First-principles data

With PET-OMat-S (machine-learned potential), we obtain for Zr2MoGe6 in C222 a bulk elastic modulus of 124 GPa.
Calculations on hexagonal Hf4AlC2Se in P-6m2 with r2SCAN meta-GGA yield a lattice constant a of 3.345 Å, a cell parameter along the c axis of 13.34 Å, a D_calc of 10.85 g cm⁻³, a nearest-neighbor distance averaged over all atoms of 2.425 Å, a minimum first-shell distance around Se of 2.741 Å and a maximum first-shell bond length around selenium of 2.741 Å.